Simulation summary

| formula | case | theory | remark | transition level below conduction band (-1/-2) [eV] | transition level above valence band (-1/-2) [eV] |
|---|---|---|---|---|---|
| O interstitial in amorphous InGaZnO$_4$ (cooling rate 3 K/ps) | at a site where it rests at charge 0 as a peroxide ion, with O bonded to Ga at 2.04 Å, Zn at 2.13 Å, In at 2.27 Å, and O bonded to In at 2.16 Å, In at 2.20 Å | DD-PBE0 | a learned potential made the glass; not checked against measurements, and a related check on crystals missed; a single hole may be bound too weakly; one site in one model | 1.78 | 1.65 |